B2 Ti1 (P6/mmm), interstitial nitrogen atom (N_i), additional low-energy N_i geometry, neighbours B ×2 and Ti ×3, nearest pristine-lattice B site at 1.61 Å; RPBE on rescaled r2SCAN geometries (remark: not checked against measurements); energy relative to r2SCAN's most stable site (N next to 2 B, host B displaced off the lattice sites), without zero-point energy 0.03 eV